Simulation summary

Within r²SCAN, the 60 In atoms in In-Zn-O in the amorphous phase (In:Zn at. ratio 5:1) (no defects, quench #5) (remark: not checked against measurements; a learned potential made the glass) is found to have an average initial-state chemical shift in In 1s binding energy for the 26 sites that are 5-fold coordinated by oxygen, referenced to the mean over all indium sites of 0.02 eV and an average initial-state chemical shift in In 1s binding energy for the 32 sites that are 6-fold coordinated by oxygen, referenced to the mean over all indium sites of -0.05 eV.